Compound, Space group, Method, Computed band-gap energy [eV]
CdZnO2, P-6m2, DFT (LDA), 0.00